First-principles data

Compound, Case, Theory, Lowest Hirshfeld spin population of any NH2 ligand, Maximum Hirshfeld spin population on a single amido ligand
gaseous GeCl(NH2)3⁺, "doublet, cation of: triaminochlorogermane", ωB97X-D3(BJ), 0.00, 0.49